First-principles data

A 2D sheet of Hf2ZrSeS5 was studied in DFT (PBE) (remark: doubtful: it includes the strain energy of another functional's geometry), where its mixing enthalpy ΔH_mix with respect to Hf2ZrSe6 and Hf2ZrS6 in the same 2D structure equals 1.252 meV/atom. Within DFT (PBE), a 2D sheet of Hf2ZrSe2S4 (remark: doubtful: it includes the strain energy of another functional's geometry) is found to have a mixing enthalpy ΔH_mix with respect to Hf2ZrSe6 and Hf2ZrS6 in the same 2D structure of -0.736 meV/atom.